With PBEsol, we obtain for GaAl3AsSb3 (space group R3m, #160) a lowest optical phonon at the zone centre (negative if imaginary) of 39.16 cm⁻¹.
With EAM (force field), we obtain for PdAg8 (space group I4/mmm, #139) a lowest optical phonon at the zone centre (negative if imaginary) of 90.21 cm⁻¹.
With PET-OMAD-S+D3(BJ) (machine-learned potential), we obtain for SnHfSi2O8 (space group P2/m, #10) a lowest optical phonon at the zone centre (negative if imaginary) of 112.1 cm⁻¹.
With LDA, we obtain for TaPt2 (space group Immm, #71) a lowest optical phonon at the zone centre (negative if imaginary) of 110.7 cm⁻¹.